Calculated properties

compound & symmetry & case & method & remark & result & lab value \\
\hline
Ga₂Ir & Fm-3m & - & OFR2 & - & density of states within about 0.2 eV of the Fermi level 0.427 states/eV per atom; mean Fermi velocity 8.694 10⁵ m/s & - \\
NbSiV₂ & Ama2 & - & DFT-LDA & - & density of states within about 0.2 eV of the Fermi level 1.358 states/eV per atom & - \\
Ge₂PbSi & Amm2 & -1.6% [100] uniaxial strain & WC & - & density of states within about 0.2 eV of the Fermi level 0.093 states/eV per atom & - \\
Al₂GaHf₂W & C2/m & [001], [010] shear strain component = +6.75% & GGA-PBEsol & - & density of states within about 0.2 eV of the Fermi level 0.635 states/eV per atom; energy relative to the unstrained cell 20.48 meV/atom; shear stress 5.604 GPa & - \\
Ag₃HfRhTi & P4mm & - & SCAN & - & density of states within about 0.2 eV of the Fermi level 0.452 states/eV per atom; spin polarisation near the Fermi level 12.95 %; largest spin moment on one atom 0.568 μB & - \\
YB & Cmcm & - & WC & - & density of states within about 0.2 eV of the Fermi level 0.667 states/eV per atom; mean Fermi velocity 3.998 10⁵ m/s & - \\
Fe₄Pt₃ & R3 & - & AM05 & - & density of states within about 0.2 eV of the Fermi level 0.814 states/eV per atom; spin polarisation near the Fermi level -50.16 %; largest spin moment on one atom 2.822 μB & - \\
ScNbMnFe & F-43m & - & GGA-PBEsol & - & density of states within about 0.2 eV of the Fermi level 0.918 states/eV per atom; mean Fermi velocity 3.042 10⁵ m/s; spin polarisation near the Fermi level -38.20 %; shear modulus (Hill average) 70.46 GPa; Young's modulus (Hill average) 187.0 GPa; elastic constant C11 326.7 GPa & - \\
Ga₄S₂Se₃ & C2/m & - & TM & - & density of states within about 0.2 eV of the Fermi level 0.198 states/eV per atom & - \\
Hf₃Y₄ & I4/mmm & +3% biaxial strain parallel to (001) & rMS-RPBEl & doubtful: the average over energy may be far from the value at the Fermi level itself, and can even change the other way & density of states within about 0.2 eV of the Fermi level 1.661 states/eV per atom & - \\
TiCoCuAl & F-43m & - & HSE & - & density of states within about 0.2 eV of the Fermi level 0.692 states/eV per atom; mean Fermi velocity 3.316 10⁵ m/s; shear modulus (Hill average) 62.85 GPa; Young's modulus (Hill average) 168.1 GPa; elastic constant C11 213.9 GPa; elastic constant C12 151.7 GPa & - \\
AlPbY₄Zn₄ & P4/m & -0.8% biaxial strain parallel to (100) & GGA-PBEsol & - & density of states within about 0.2 eV of the Fermi level 0.675 states/eV per atom; energy relative to the unstrained cell 1.240 meV/atom; mean in-plane stress, positive in tension -1.151 GPa & - \\
Co₃FeSc₂ & R-3m & - & DFT-LDA & - & density of states within about 0.2 eV of the Fermi level 0.984 states/eV per atom; spin polarisation near the Fermi level -16.81 %; largest spin moment on one atom 1.453 μB & - \\
InGa3N2As2 & Cm & at 3 GPa & rSCAN & - & density of states within about 0.2 eV of the Fermi level 0.062 states/eV per atom & - \\
GaHfNi & P-62m & +1.5% biaxial strain parallel to (0001) & r²SCAN & - & density of states within about 0.2 eV of the Fermi level 0.293 states/eV per atom; energy relative to the unstrained cell 4.920 meV/atom; mean in-plane stress, positive in tension 3.577 GPa & - \\
tantalum phosphide & Fm-3m & - & r²SCAN & - & density of states within about 0.2 eV of the Fermi level 0.657 states/eV per atom; mean Fermi velocity 7.765 10⁵ m/s; shear modulus (Hill average) 89.12 GPa; Young's modulus (Hill average) 231.9 GPa; energy relative to the I41md structure 544.5 meV/atom; Poisson's ratio (Hill average) 0.301 & - \\
AlHfNiPd & P-3m1 & - & optPBE-vdW & - & density of states within about 0.2 eV of the Fermi level 0.567 states/eV per atom & - \\
Mo4NiGaC2 & P-6m2 & on the lattice of V4NiGaC2 & r²SCAN & - & density of states within about 0.2 eV of the Fermi level 0.804 states/eV per atom & - \\
D019 InNi₃ & - & -1.6% [0001] uniaxial strain & HSEsol & - & density of states within about 0.2 eV of the Fermi level 0.376 states/eV per atom; spin polarisation near the Fermi level -29.13 %; largest spin moment on one atom 0.626 μB & - \\
Ag₃Ba₂LiSn₄ & P-4m2 & - & GGA-PBEsol & - & density of states within about 0.2 eV of the Fermi level 0.539 states/eV per atom & - \\
zeta′-Au₅Sn & - & -4.5% biaxial (11-20) strain at constant perpendicular cell length & GGA-PBEsol & - & density of states within about 0.2 eV of the Fermi level 0.258 states/eV per atom; mean in-plane stress, positive in tension -19.07 GPa & - \\
ordered Zr₀.₅Ti₀.₅SeTe & P3m1 & under 1.5 GPa & optB88-vdW & - & density of states within about 0.2 eV of the Fermi level 0.322 states/eV per atom & - \\
Cr2W5 & C2/m & +1.2% biaxial strain in the (010) plane & r²SCAN & - & density of states within about 0.2 eV of the Fermi level 0.473 states/eV per atom; energy relative to the unstrained cell 7.511 meV/atom; mean in-plane stress, positive in tension 6.755 GPa & - \\
MnGaGe & P4/nmm & +1.2% biaxial strain in the (001) plane & GGA-PBEsol & - & density of states within about 0.2 eV of the Fermi level 0.688 states/eV per atom; spin polarisation near the Fermi level -56.21 %; largest spin moment on one atom 1.749 μB; magnetocrystalline anisotropy (positive for an easy axis) 0.079 meV/atom; magnetocrystalline anisotropy per volume (positive for an easy axis) 0.861 MJ/m³; orbital moment of the most magnetic element 0.021 μB & unstrained MnGaGe (Cu2Sb type, P4/nmm): ordered moment 1.66 μB (for Mn, M(I) site) \\